First-principles data

- WSTe [P-6m2, No. 187], neutral V_{W} center (next to 6 Te), 36-site supercell: r²SCAN calculated energy gap between occupied and unoccupied states 0.000 eV